Simulation summary

[HSE06] wurtzite GaN, P-N pair (P_N–N_i), charge 0, spin 1/2, about Cs symmetry, nucleus: Ga with 4 N at 1.90 to 1.94 Å and 1 P at 2.67 Å, 2.67 Å from the atom with the most spin, mean of 2 alike: quadrupole coupling eQVzz/h of ⁶⁹Ga = 34.5 MHz, field-gradient asymmetry η = 0.26, net spin on the atom (in its Voronoi cell) = 0.010 electrons, net s spin on the atom (in its PAW sphere) = 0.002 electrons, net p spin on the atom (in its PAW sphere) = 0.004 electrons, net d spin on the atom (in its PAW sphere) = 0.009 electrons